B2 AlPt (Pm-3m) was studied in DFT (PBEsol), where its density of states within about 0.2 eV of the Fermi level equals 0.335 states/eV per atom.

tetragonal Al2CuCo (P4/mmm) was studied in DFT (r2SCAN), where its density of states within about 0.2 eV of the Fermi level equals 0.291 states/eV per atom, its mean Fermi velocity equals 7.255 10⁵ m/s, its spin polarisation near the Fermi level equals -11.07 % and its largest spin moment on one atom equals 0.839 μB.

Ta2GaAl (Pmmm) was studied in DFT (r2SCAN), where its density of states within about 0.2 eV of the Fermi level equals 0.347 states/eV per atom and its mean Fermi velocity equals 6.268 10⁵ m/s.

Within DFT (r2SCAN), the (100) surface of C49 HfSi2 (Cmcm) (9.1 Å film) is found to have a density of states within about 0.2 eV of the Fermi level of 0.476 states/eV per atom.

Within PBE+D3(BJ), InGaNAs (P3m1) is found to have a density of states within about 0.2 eV of the Fermi level of 0.105 states/eV per atom.

Within DFT (PBEsol), orthorhombic GaTi2Si(010) surface (Pmc21) (15.3 Å film) is found to have a density of states within about 0.2 eV of the Fermi level of 0.944 states/eV per atom.

cubic NiCu3 (Pm-3m) was studied in WC, where its density of states within about 0.2 eV of the Fermi level equals 0.531 states/eV per atom.

Within vdW-DF-cx, a (100) film of TiCu (about 8 Å thick, with Co for the outermost Cu) is found to have a density of states within about 0.2 eV of the Fermi level of 1.121 states/eV per atom, a spin polarisation near the Fermi level of -7.89 % and a largest spin moment on one atom of 0.291 μB.

Within WC, a (100) slab of ZnMg5O6 (about 13 Å thick, with Cu for the outermost Mg) is found to have a density of states within about 0.2 eV of the Fermi level of 0.395 states/eV per atom.

Within DFT (PBE), trigonal Mn3CdTe4(10-10) surface (P-3m1) (7.3 Å film) (remark: not the ground state) is found to have a density of states within about 0.2 eV of the Fermi level of 0.588 states/eV per atom, a spin polarisation near the Fermi level of 25.37 % and a largest spin moment on one atom of 3.946 μB.

The (110) surface of Ta2RuCo (P4/mmm) (6.4 Å film) was studied in DFT (r2SCAN) (remark: not the ground state), where its density of states within about 0.2 eV of the Fermi level equals 0.631 states/eV per atom, its spin polarisation near the Fermi level equals -0.09 % and its largest spin moment on one atom equals 1.652 μB.

Within DFT (PBEsol), orthorhombic dicobalt silicide(001) surface (10.5 Å film) is found to have a density of states within about 0.2 eV of the Fermi level of 1.002 states/eV per atom, a spin polarisation near the Fermi level of -24.58 % and a largest spin moment on one atom of 1.109 μB.

rhombohedral Sn2ZnNiMg2(11-20) surface (R3m) (4.4 Å film) was studied in DFT-LDA, where its density of states within about 0.2 eV of the Fermi level equals 0.630 states/eV per atom.

Within BLYP, tetragonal copper(II) oxide (CuO) (P42/mmc) is found to have a density of states within about 0.2 eV of the Fermi level of 0.552 states/eV per atom and a mean Fermi velocity of 2.957 10⁵ m/s.

tetragonal CuAgTi4(110) surface (P4/mmm) (4.1 Å film) was studied in r2SCAN+rVV10, where its density of states within about 0.2 eV of the Fermi level equals 1.562 states/eV per atom.

hexagonal VTaN2(11-20) surface (P-6m2) (5.7 Å film) was studied in DFT (PBE), where its density of states within about 0.2 eV of the Fermi level equals 0.746 states/eV per atom.

monoclinic W6C5(110) surface (C2/m) (4.4 Å film) was studied in DFT (PBEsol), where its density of states within about 0.2 eV of the Fermi level equals 0.547 states/eV per atom.

Within r2SCAN+rVV10, an ultrathin sheet of monoclinic PtZrSb2Br2 (Pm) (1 layer) (remark: doubtful: the cells may differ in a second way, such as a distortion that only some of them made, so their differences needn't come from the stated change) is found to have a density of states within about 0.2 eV of the Fermi level of 0.549 states/eV per atom.

Within DFT (PBE), the (11-20) surface of HfTaC2 (R-3m) (6.4 Å film) is found to have a density of states within about 0.2 eV of the Fermi level of 0.423 states/eV per atom.

Within DFT (PBE), monoclinic Cr3Se4(001) surface (C2/m) (17.2 Å film) is found to have a density of states within about 0.2 eV of the Fermi level of 0.377 states/eV per atom, a spin polarisation near the Fermi level of 87.68 % and a largest spin moment on one atom of 3.137 μB.

The (001) surface of HfZr2N3 (I4/mmm) (20.6 Å film) was studied in DFT (r2SCAN), where its density of states within about 0.2 eV of the Fermi level equals 0.330 states/eV per atom.

An ultrathin sheet of tetragonal nickel(II) selenide (NiSe) (P4/nmm) (1 layer) was studied in optB86b-vdW (remark: doubtful), where its density of states within about 0.2 eV of the Fermi level equals 1.910 states/eV per atom.

Within DFT (PBEsol), the (001) surface plane of cubic metallic lithium (Li) (Fm-3m) (4.3 Å film) is found to have a density of states within about 0.2 eV of the Fermi level of 0.617 states/eV per atom.

The (11-20) surface of CuZnS2 (P3m1) (9.4 Å film) was studied in DFT (PBE), where its density of states within about 0.2 eV of the Fermi level equals 0.551 states/eV per atom.

cubic Cu3Pt(111) surface (Pm-3m) (4.3 Å film) was studied in DFT (PBE) (remark: doubtful), where its density of states within about 0.2 eV of the Fermi level equals 0.467 states/eV per atom.

Within DFT (PBEsol), Zr2Ag (I4/mmm) is found to have a density of states within about 0.2 eV of the Fermi level of 0.621 states/eV per atom and a mean Fermi velocity of 4.180 10⁵ m/s.

Within DFT (r2SCAN), α-PdBi2(001) surface (C2/m) (22.4 Å film) is found to have a density of states within about 0.2 eV of the Fermi level of 0.420 states/eV per atom.

Within DFT (PBEsol), orthorhombic nickel monosilicide (NiSi) (Pmmn) is found to have a density of states within about 0.2 eV of the Fermi level of 0.271 states/eV per atom and a mean Fermi velocity of 5.745 10⁵ m/s.

orthorhombic VTa2C3(001) surface (Immm) (9.3 Å film) was studied in DFT (PBE), where its density of states within about 0.2 eV of the Fermi level equals 0.542 states/eV per atom.

tetragonal PdCoFe2(110) surface (P4/mmm) (5.8 Å film) was studied in DFT (PBE), where its density of states within about 0.2 eV of the Fermi level equals 0.701 states/eV per atom, its spin polarisation near the Fermi level equals -60.47 % and its largest spin moment on one atom equals 3.007 μB.

Within DFT (PBE), the (11-20) surface plane of rhombohedral nickel trialuminide (NiAl3) (R-3m) (5.7 Å film) is found to have a density of states within about 0.2 eV of the Fermi level of 0.471 states/eV per atom.

The (10-10) surface plane of hexagonal indium metal (In) (P63/mmc) (11.6 Å film) was studied in DFT (PBEsol), where its density of states within about 0.2 eV of the Fermi level equals 0.455 states/eV per atom.